Computed values

Calculations on RbAgNbBr₆ in P-31c, trigonal with r²SCAN+rVV10 yield a size of the Br NMR quadrupolar coupling CQ of 130 MHz and a highest Br NQR frequency of 66.8 MHz.

With r2SCAN, we obtain for Ca₃HfZr₂As₆ in C2/m, monoclinic a B0 of 77 GPa.

Calculations on Ag₂HgF₅ in C2/c, monoclinic with r2SCAN yield an avg. Bader charge (Ag) of 1.04 e, an avg. Bader charge (Hg) of 1.33 e and an avg. Bader charge (F) of -0.68 e.

With r2SCAN, we obtain for Rh6ZnAl5 in Cmmm a reflectance at 450 nm of 48 %, a reflectance at 550 nm of 48 %, a reflectance at 633 nm of 49 % and a reflectance at 650 nm of 50 %.